Relaxed structures from a DFT study of Li at the coincidence interface of Cu(111) with N-terminated TiN(111)

They can include metastable forms and reference structures, such as a clean host or a free molecule. Learned potentials proposed many of the starting structures, and made any amorphous part.

A slab (Cu83LiN36Ti27), relaxed in r2SCAN with the first 30 atoms held:
147
Lattice="7.5849 4.3791 0 -7.5849 4.3791 0 0 0 34.14" pbc="T T F"
Ti -0.851 1.46 12.562
Ti -3.37 2.925 12.562
Ti 1.687 2.925 12.562
Ti -5.908 4.39 12.562
Ti -0.851 4.39 12.562
Ti 4.206 4.39 12.562
Ti -3.38 5.839 12.562
Ti 1.677 5.839 12.562
Ti -0.842 7.304 12.562
N -5.062 2.925 13.506
N -0.005 2.925 13.506
N 5.052 2.925 13.506
N -0.005 0.006 13.638
N -2.534 1.465 13.649
N 2.523 1.465 13.649
N -2.534 4.385 13.638
N 2.523 4.385 13.638
N -0.005 5.844 13.649
Cu -1.256 0.756 15.253
Cu -2.558 2.927 15.253
Cu 2.499 2.927 15.253
Cu -6.316 5.093 15.253
Cu -3.784 5.134 15.253
Cu -1.259 5.093 15.253
Cu 1.273 5.135 15.253
Cu 3.798 5.093 15.253
Cu -0.029 7.306 15.253
Cu -5.062 2.925 15.401
Cu -0.005 2.925 15.401
Cu 5.052 2.925 15.401
Li 1.68 2.925 5.207
N -0.001 0.014 6.508
N -2.535 1.468 6.487
N 2.501 1.504 6.474
N -5.059 2.925 6.488
N 0.038 2.925 6.474
N 5.041 2.925 6.508
N 2.501 4.347 6.474
N -2.535 4.382 6.487
N -0.001 5.836 6.508
Ti -1.687 2.925 7.302
Ti -4.221 4.388 7.302
Ti 5.894 4.385 7.326
Ti -1.691 5.845 7.326
Ti 3.364 5.841 7.302
Ti 0.837 7.304 7.326
Ti 0.828 1.45 7.378
Ti 3.383 2.925 7.378
Ti 0.828 4.4 7.378
N -0.848 1.468 8.824
N -3.375 2.925 8.807
N 1.681 2.925 8.848
N -5.903 4.388 8.825
N -0.848 4.382 8.824
N 4.205 4.387 8.824
N -3.38 5.843 8.824
N 1.682 5.841 8.824
N -0.847 7.305 8.83
Ti -2.534 1.466 9.993
Ti 2.524 1.463 10.009
Ti -5.061 2.924 9.994
Ti -0.007 2.924 10.01
Ti 5.056 2.924 10.007
Ti -2.534 4.383 9.992
Ti 2.524 4.386 10.009
Ti 7.578 4.38 10.005
Ti -0.007 5.848 10.006
N 0.837 1.464 11.239
N -1.692 2.924 11.233
N 3.368 2.924 11.239
N -4.218 4.382 11.233
N 0.837 4.385 11.239
N 5.893 4.385 11.235
N -1.691 5.843 11.236
N 3.368 5.846 11.234
N 0.84 7.304 11.235
Cu -0.006 0.006 17.306
Cu -2.533 4.385 17.306
Cu 2.523 4.386 17.307
Cu -1.283 2.196 17.352
Cu 1.264 2.185 17.354
Cu 3.774 2.197 17.353
Cu -5.055 4.397 17.353
Cu 0.002 4.396 17.353
Cu 5.058 4.396 17.354
Cu -1.264 6.564 17.353
Cu 1.246 6.576 17.352
Cu 3.792 6.564 17.353
Cu -2.535 1.468 19.421
Cu -0.007 1.463 19.407
Cu 2.523 1.469 19.424
Cu -6.329 3.661 19.405
Cu -3.792 3.66 19.406
Cu -1.272 3.659 19.406
Cu 1.265 3.658 19.409
Cu 3.783 3.66 19.409
Cu 6.32 3.657 19.406
Cu -2.535 5.842 19.407
Cu -0.004 5.847 19.421
Cu 2.522 5.842 19.407
Cu -1.27 0.738 21.474
Cu 1.258 0.742 21.48
Cu -5.06 2.933 21.465
Cu -2.531 2.93 21.475
Cu -0.002 2.928 21.471
Cu 2.525 2.93 21.485
Cu 5.052 2.928 21.471
Cu -3.794 5.12 21.48
Cu -1.265 5.117 21.474
Cu 1.264 5.119 21.48
Cu 3.786 5.118 21.48
Cu -0.003 7.31 21.475
Cu -0.006 0.013 23.537
Cu -3.798 2.205 23.535
Cu -1.266 2.198 23.535
Cu 1.264 2.203 23.55
Cu -5.059 4.399 23.539
Cu -2.527 4.392 23.537
Cu 0.005 4.386 23.539
Cu 5.048 4.387 23.539
Cu -1.266 6.577 23.535
Cu 1.266 6.583 23.535
Cu 3.789 2.203 23.55
Cu 2.526 4.389 23.552
Cu -2.53 1.47 25.584
Cu 0.008 1.478 25.596
Cu 2.528 1.497 25.635
Cu -6.32 3.665 25.586
Cu -3.796 3.664 25.586
Cu -1.262 3.663 25.586
Cu 1.284 3.651 25.636
Cu 3.771 3.651 25.634
Cu 6.317 3.663 25.585
Cu -0.001 5.849 25.585
Cu 2.527 5.842 25.596
Cu -2.538 5.856 25.596
Cu -1.269 0.741 27.632
Cu 1.249 0.722 27.605
Cu -5.059 2.935 27.634
Cu -2.53 2.932 27.639
Cu -0.026 2.931 27.606
Cu -3.782 5.101 27.607
Cu -1.264 5.12 27.634
Cu 1.251 5.143 27.607
Cu 3.8 5.143 27.605
Cu -2.507 7.309 27.605
Cu -0.003 7.311 27.64

A slab (Cu84LiN36Ti27), relaxed in r2SCAN with the first 30 atoms held:
148
Lattice="7.5849 4.3791 0 -7.5849 4.3791 0 0 0 34.14" pbc="T T F"
Ti -0.851 1.46 12.562
Ti -3.37 2.925 12.562
Ti 1.687 2.925 12.562
Ti -5.908 4.39 12.562
Ti -0.851 4.39 12.562
Ti 4.206 4.39 12.562
Ti -3.38 5.839 12.562
Ti 1.677 5.839 12.562
Ti -0.842 7.304 12.562
N -5.062 2.925 13.506
N -0.005 2.925 13.506
N 5.052 2.925 13.506
N -0.005 0.006 13.638
N -2.534 1.465 13.649
N 2.523 1.465 13.649
N -2.534 4.385 13.638
N 2.523 4.385 13.638
N -0.005 5.844 13.649
Cu -1.256 0.756 15.253
Cu -2.558 2.927 15.253
Cu 2.499 2.927 15.253
Cu -6.316 5.093 15.253
Cu -3.784 5.134 15.253
Cu -1.259 5.093 15.253
Cu 1.273 5.135 15.253
Cu 3.798 5.093 15.253
Cu -0.029 7.306 15.253
Cu -5.062 2.925 15.401
Cu -0.005 2.925 15.401
Cu 5.052 2.925 15.401
N -0.005 0.006 6.501
N -2.534 1.466 6.501
N 2.523 1.466 6.501
N -5.062 2.925 6.501
N -0.005 2.925 6.501
N 5.051 2.925 6.501
N -2.534 4.385 6.501
N 2.523 4.385 6.501
N -0.005 5.845 6.501
Ti 0.837 1.466 7.309
Ti -1.691 2.925 7.309
Ti 3.366 2.925 7.309
Ti -4.219 4.385 7.309
Ti 0.837 4.385 7.309
Ti 5.894 4.385 7.309
Ti -1.691 5.845 7.309
Ti 3.366 5.845 7.309
Ti 0.837 7.304 7.309
N -0.848 1.465 8.846
N -3.375 2.925 8.846
N 1.681 2.925 8.846
N -5.905 4.385 8.846
N -0.848 4.385 8.846
N 4.208 4.385 8.846
N -3.377 5.844 8.846
N 1.68 5.844 8.846
N -0.847 7.304 8.846
Ti -0.004 0.004 9.992
Ti -2.533 1.464 9.992
Ti 2.524 1.464 9.992
Ti -5.061 2.924 9.993
Ti -0.005 2.924 9.993
Ti 5.052 2.924 9.993
Ti -2.533 4.384 9.992
Ti 2.524 4.384 9.992
Ti -0.005 5.843 9.992
N 0.838 1.465 11.237
N -1.69 2.924 11.236
N 3.366 2.924 11.236
N -4.219 4.384 11.236
N 0.838 4.384 11.236
N 5.894 4.384 11.236
N -1.69 5.844 11.237
N 3.367 5.844 11.236
N 0.838 7.303 11.236
Cu -0.005 0.006 17.308
Cu -2.533 4.385 17.308
Cu 2.524 4.385 17.308
Cu -1.282 2.196 17.354
Cu 1.266 2.184 17.354
Cu 3.776 2.196 17.354
Cu -5.054 4.396 17.354
Cu 0.003 4.395 17.354
Cu 5.059 4.396 17.354
Cu -1.263 6.563 17.354
Cu 1.247 6.575 17.354
Cu 3.793 6.564 17.354
Cu -2.536 1.466 19.423
Cu -0.007 1.46 19.407
Cu 2.524 1.466 19.423
Cu -6.329 3.657 19.407
Cu -3.793 3.657 19.408
Cu -1.274 3.657 19.408
Cu 1.264 3.655 19.408
Cu 3.784 3.658 19.408
Cu 6.32 3.656 19.407
Cu -2.535 5.839 19.409
Cu -0.006 5.842 19.423
Cu 2.521 5.839 19.408
Cu -1.27 0.736 21.476
Cu 1.261 0.736 21.476
Cu -5.061 2.926 21.471
Cu -2.536 2.928 21.482
Cu -0.004 2.925 21.471
Cu 2.527 2.928 21.482
Cu 5.053 2.926 21.471
Cu -3.793 5.116 21.482
Cu -1.27 5.111 21.483
Cu 1.26 5.111 21.482
Cu 3.784 5.116 21.483
Cu -0.004 7.303 21.476
Cu -0.006 0.005 23.527
Cu -3.804 2.198 23.548
Cu -1.273 2.198 23.538
Cu 1.263 2.197 23.539
Cu 3.793 2.198 23.549
Cu -5.057 4.386 23.539
Cu -0.005 4.377 23.548
Cu 5.047 4.386 23.539
Cu -1.27 6.569 23.539
Cu 1.259 6.569 23.538
Cu -2.534 4.384 23.557
Cu 2.522 4.384 23.557
Cu -2.536 1.47 25.599
Cu -0.002 1.467 25.579
Cu 2.531 1.469 25.6
Cu -6.322 3.655 25.579
Cu -3.799 3.658 25.62
Cu -1.265 3.651 25.62
Cu 1.261 3.651 25.62
Cu 3.795 3.658 25.62
Cu 6.317 3.655 25.578
Cu -2.527 5.848 25.62
Cu -0.002 5.839 25.598
Cu 2.522 5.849 25.62
Cu -1.27 0.736 27.623
Cu 1.26 0.735 27.624
Cu -0.005 7.303 27.622
Cu -5.078 2.935 27.673
Cu -2.536 2.922 27.66
Cu -0.004 2.905 27.673
Cu 2.528 2.922 27.66
Cu 5.069 2.935 27.673
Cu -3.798 5.119 27.66
Cu -1.264 5.112 27.66
Cu 1.255 5.112 27.66
Cu 3.788 5.119 27.66
Li 7.575 4.38 29.736
